Simulation summary

Formula; Symmetry; Functional; Result
Ni2CuIn; P4/mmm, no. 123; MS-B86bl; "density of states within about 0.2 eV of the Fermi level 0.381 states/eV per atom; energy relative to the I4/mmm structure 10.48 meV/atom"
RhNiP; P-62m, no. 189; r²SCAN; density of states within about 0.2 eV of the Fermi level 0.431 states/eV per atom
AgGa3; P4/mmm; HSE; "density of states within about 0.2 eV of the Fermi level 0.294 states/eV per atom; shear modulus (Hill average) 11.45 GPa; Young's modulus (Hill average) 32.42 GPa; elastic constant C11 101.7 GPa; elastic constant C12 36.65 GPa; elastic constant C13 47.34 GPa"
NbIrRhPt; Pmmm, no. 47; vdW-DF3-opt2; "density of states within about 0.2 eV of the Fermi level 0.625 states/eV per atom; mean Fermi velocity 4.070 10⁵ m/s"
ScRuCo2C; P4/mmm, no. 123; TASK; "density of states within about 0.2 eV of the Fermi level 0.405 states/eV per atom; spin polarisation near the Fermi level -14.48 %; largest spin moment on one atom 0.937 μB"
MgTiPtZn; F-43m, no. 216; BLYP; "density of states within about 0.2 eV of the Fermi level 0.508 states/eV per atom; mean Fermi velocity 2.980 10⁵ m/s"
Sr2Zn3Ge; Pmm2; r²SCAN; "density of states within about 0.2 eV of the Fermi level 0.475 states/eV per atom; Drude plasma energy (mean over directions) 4.000 eV; resistivity times mean free path, ρλ (mean over directions) 19.25 10⁻¹⁶ Ω m²"
RhIr2Al3; P4/mmm, no. 123; r²SCAN; "density of states within about 0.2 eV of the Fermi level 0.207 states/eV per atom; Drude plasma energy (mean over directions) 4.284 eV; Drude plasma energy (in the basal plane) 4.309 eV; Drude plasma energy (along c) 4.234 eV; resistivity times mean free path, ρλ (mean over directions) 21.80 10⁻¹⁶ Ω m²; resistivity times mean free path, ρλ (in the basal plane) 20.19 10⁻¹⁶ Ω m²"